| formula | symmetry | method | remark | result | experiment |
|---|---|---|---|---|---|
| Rb2S2SbSe2Y | R-3m | G₀W₀@r²SCAN (with r²SCAN's spin-orbit coupling added) | - | calculated least direct gap by G0W0 with spin-orbit coupling 2.30 eV; calculated excess of the least direct gap over the band gap by G0W0 with spin-orbit coupling 0.67 eV | - |
| Br2Hf2S | P6_3/mmc | r²SCAN+D4 | - | magnetic moment 0.00 μB per atom | - |
| BaCo2NSn2 | I4/mmm | DFT (r2SCAN) | - | density 7.10 g/cm³; cohesive energy 4.15 eV/atom; states at Fermi level 0.462 per eV per atom | - |
| BiO5Sc2 | P2_1/c | PET-MAD, harmonic, on a structure that the potential relaxed and DFT didn't | - | lowest optical phonon at Γ (negative if imaginary) by a learned potential 32 cm⁻¹; highest phonon at Γ without the LO shift by a learned potential 678 cm⁻¹; lowest phonon among the waves that double the cell (negative if imaginary) by a learned potential 18 cm⁻¹; most imaginary phonon (negative, or 0 if there is none) by a learned potential 0 cm⁻¹; top of the phonon spectrum by a learned potential 706 cm⁻¹; mean phonon frequency by a learned potential 333 cm⁻¹ | - |
| (121)-oriented AlB4Fe2Mn2 surface | Immm | DFT (r2SCAN) | - | work function 4.83 eV | - |
| MoNTa2 | P2_1/m | DFT (r2SCAN) | - | density 14.00 g/cm³; energy above competing phases 87 meV/atom; cohesive energy 7.29 eV/atom; states at Fermi level 0.41 per eV per atom | - |
| Cr6MnTe12V | P312 | DFT (r2SCAN) | - | formation energy -0.49 eV per atom | - |
| As2MgMn2Ni | P-4m2 | DFT (r2SCAN) | - | density 5.54 g/cm³; energy above competing phases 199 meV/atom; cohesive energy 3.41 eV/atom; states at Fermi level 0.06 per eV per atom | - |
| Ag3VO4 | Pna21 | HSEsol | - | calculated least direct gap 1.90 eV; density 6.52 g/cm³; energy above competing phases 45 meV/atom | - |
| MoNi4P | Cmcm | DFT (r2SCAN) | - | density 8.84 g/cm³; energy above competing phases 60 meV/atom; cohesive energy 4.86 eV/atom; states at Fermi level 0.90 per eV per atom | - |
| CsMnTe2 | I-4m2 | hybrid DFT (HSE06) | - | magnetic moment 1.00 μB per atom | - |
| AuCo3O6 | P2/m | hybrid DFT (HSE06) | - | volume 12.2 Å³ per atom | - |
| Bi2Fe3O7 | P2_1 | r²SCAN+rVV10 | - | gain of the lowest order found, collinear or not, over the try's own 0.0 meV per magnetic atom; gain of a non-collinear order with the crystal held 0.0 meV per magnetic atom; gain of a non-collinear order over the lowest collinear one 0.0 meV per magnetic atom; gain of a non-coplanar order over the lowest flat or collinear one 0.0 meV per magnetic atom; lead of the lowest order, collinear or not, over parallel spins 185 meV per magnetic atom; magnetisation with spins free to turn 0.00 T | - |
| AlBi2Nd | P3 | r²SCAN+rVV10 | - | volume 30.1 Å³ per atom | - |
| O7SScTa | C2/c | r²SCAN+rVV10 | - | density 5.04 g/cm³; cohesive energy 6.22 eV/atom | - |
| InV2O6 | P21/m | DFT (r2SCAN) | - | magnetic moment 0.11 μB per atom | - |
| CdGaI3Te | Cm | r²SCAN+rVV10 | - | formation energy -0.54 eV per atom | - |
| O9V4W | P-1 | r²SCAN+U | - | shear modulus 57 GPa; Young's modulus 147 GPa | - |
| CoN4Sc2V | P1 | DFT (r2SCAN) | - | magnetic moment 0.03 μB per atom | - |
| O6PdTa2 | Immm | r²SCAN+rVV10 | - | calculated least direct gap 0.72 eV | - |
| C6NbPb3Zr8 | P6_3/mcm | DFT (r2SCAN) | - | formation energy -0.84 eV per atom | - |
| (131)-oriented Cr6Ge6MgTi5 surface | Amm2 | DFT (r2SCAN) | - | surface energy 1.83 J/m² | - |
| CoPt2Te4 | P3m1 | r²SCAN+rVV10 | - | formation energy -0.35 eV per atom | - |
| Fe2P-type O2Zr | - | r²SCAN, harmonic | - | lowest optical phonon at Γ (negative if imaginary) by r2SCAN 109 cm⁻¹; highest phonon at Γ without the LO shift by r2SCAN 731 cm⁻¹; lowest phonon among the waves that double the cell (negative if imaginary) by r2SCAN 106 cm⁻¹; most imaginary phonon (negative, or 0 if there is none) by r2SCAN -35 cm⁻¹; top of the phonon spectrum by r2SCAN 741 cm⁻¹ | O2Zr (monoclinic, P21/c): highest zone-centre phonon = 757 cm⁻¹ (highest Raman-active mode, Raman spectroscopy) |
| Fe3O12Si4 | P1 | r²SCAN+U+rVV10 | the magnetic order is undecided | largest atomic moment 3.88 μB; magnetisation 0.21 T; lead of parallel spins over the best other order -40.4 meV per magnetic atom | - |
| VCuSi2 | C2 | DFT (r2SCAN) | - | density 5.72 g/cm³; energy above competing phases 168 meV/atom; cohesive energy 4.66 eV/atom; states at Fermi level 0.44 per eV per atom | - |
| HgNiSe2 | P2_1/c | r²SCAN+rVV10 | - | formation energy -0.23 eV per atom | - |
| CoO6PSb | P2_1/c | r²SCAN+U+rVV10 | - | formation energy -1.87 eV per atom | - |
| GeSe3Tl | P2_1/c | DFT (r2SCAN) | - | magnetic moment 0.00 μB per atom | - |
| Ba2PF | Pbca | DFT (r2SCAN) | - | density 4.59 g/cm³; energy above competing phases 6 meV/atom; cohesive energy 4.42 eV/atom | - |
| Zr2WSe7 | Pm | r²SCAN+rVV10 | - | density 6.82 g/cm³; cohesive energy 5.03 eV/atom; states at Fermi level 0.102 per eV per atom | - |
| FeHMnO3 | P-3m1 | r²SCAN+U+rVV10 | - | largest atomic moment 4.14 μB; magnetisation 0.00 T; lead of parallel spins over the best other order -177 meV per magnetic atom | - |